DFT results

Q: What does PBE0 give for tetragonal PbTiO3 in P4mm, No. 99?
A: The calculated minimum direct band gap is 4.313 eV.

Task: estimate the hybrid DFT (HSE06) result for monoclinic PbSc2ZrO6 in P21/c, No. 14.
Answer: calculated minimum direct band gap 2.610 eV